Calculated properties

In6Se5S (space group P3m1), P substituting for S, 1 in 4 / HSE06+D3(BJ) / computed widest band gap in the vicinity of the Fermi level: 0.727 eV / computed highest occupied to lowest unoccupied eigenvalue gap: 0.116 eV / cell spin magnetic moment: 1 Bohr magnetons / max. atomic spin moment m_s: 0.235 Bohr magnetons
ScSe₂, nanosheet / DFT-HSE06 / computed widest band gap in the vicinity of the Fermi level: 2.638 eV / computed highest occupied to lowest unoccupied eigenvalue gap: 2.638 eV
KAuI₄O₁₂ (space group P1, #1) / CAM-B3LYP / computed widest band gap in the vicinity of the Fermi level: 6.594 eV / computed highest occupied to lowest unoccupied eigenvalue gap: 6.594 eV
LiNbO3-type zinc metastannate, vanadium substitutional on tin, on 1 of 8 sublattice sites / LC-ωPBE (remark: doubtful: the run may have ended in a false, metastable or unconverged electronic or spin state) / computed widest band gap in the vicinity of the Fermi level: 2.266 eV / computed highest occupied to lowest unoccupied eigenvalue gap: 0.000 eV [lab value: undoped ZnSnO3 (R3c): band gap = 3.4 eV]